Crystal; System; Method; Remark; Result
Mg on Ga's site with added H near the interface of amorphous SiO2 on amorphous InGaZnO4; 2.7 Å into the amorphous InGaZnO4 from interface 1; HISS; "one site in one model; a metastable level in HSE06; involves a charge at which the stack's own anions bond to each other; the same calculation in HSE06 missed its lab check"; (+2/+1) charge transition level above the VBM of amorphous InGaZnO4 1.57 eV
O vacancy with added N near the amorphous Al2O3/amorphous InGaZnO4 interface; 0.6 Å from interface 1 on the amorphous Al2O3 side; DFT-HSE06; "one site in one model; a metastable level; the passivant doesn't stay bonded at the defect; includes a wider rearrangement of the stack; an unsure charge correction; its depth differs with its charge; this method missed its lab check"; (+5/+4) charge transition level above the VBM of amorphous InGaZnO4 1.96 eV